First-principles data

compound	symmetry	theory	volume [Å³ per atom]
trigonal ReMoS3Se	P3m1, #156	optB88-vdW	18.9